Computed values

InAl2AsSb2 (Cm) / GGA-PBEsol / theoretical E_gap 0.00 eV
Ca3Ag2Zn (P4/mmm), Sc_{Ca} defect (next to 4 Ag and 4 Zn), 1 out of 12 / r²SCAN / energy of substitution -0.13 eV
Sc3Pt2 (P-3m1) / SevenNet-l3i5 (machine-learned potential) (remark: without LO-TO splitting) / ω_max(Γ) 222 cm^-1
Ti5Zn4Al (P4/mmm), (110) surface, 7.9 Å film / GGA-PBEsol / vacuum work function 3.98 eV
ZrPS (P4/nmm), (100) facet, t_film = 8.9 Å / DFT-LDA / vacuum work function 4.56 eV
K2HOCl (P21/m) / WC (remark: doubtful: it includes the strain energy of another functional's geometry) / formation energy per atom -1.73 eV/atom
CaTa4O11 (P6322) / GGA-PBEsol / formation energy per atom -3.02 eV/atom
In2Al2P3As (P3m1) / r²SCAN / volume 23.7 Å3/atom
CaSiN2 (I-42d) / GGA-PBEsol / elastic stiffness coefficient c13 109.4 GPa / elastic stiffness coefficient c33 133.4 GPa / elastic stiffness coefficient c44 110.4 GPa / polycrystalline Poisson's ratio ν (Hill average) 0.270 / polycrystalline longitudinal sound velocity 8.561 km/s / transverse acoustic velocity v_T in polycrystalline form 4.809 km/s
B19 TiPt (Pmma), (110) surface, 4.7 Å film / r²SCAN / γ_surf 1.56 J m-2
L12 MnNi3 (Pm-3m), (311) facet, t_film = 5.3 Å / r²SCAN / γ_surf 2.53 J m-2
InVCGe (R3m), nanosheet, 4L / rev-vdW-DF2 / cleaving energy 0.49 J m-2
L12 Fe3Ga (Pm-3m), Ag substituting for Fe, 1 in 24 / r²SCAN / DOS within ~0.4 eV of E_F 0.476 states/eV per atom / spin polarisation near the Fermi level -41.67 % / total spin moment per cell 56.81 Bohr magnetons / max. atomic spin moment m_s 2.687 Bohr magnetons
YScCu2Ga2 (P-3m1) / HSE / DOS within ~0.4 eV of E_F 0.364 states/eV per atom
TaNbMo2 (P4/mmm), (110) facet, t_film = 9.0 Å / GGA-PBEsol / γ_surf 2.91 J m-2
CaMg6Y (P4/mmm), neutral Y_{Mg} defect (site 2 of 2), 32 atoms per supercell / r²SCAN / DOS within ~0.4 eV of E_F 0.693 states/eV per atom